Simulation summary

Ti3Ta2NbV3Ru3 (Cmm2); PET-OMat-S (machine-learned potential); bulk modulus K 186 GPa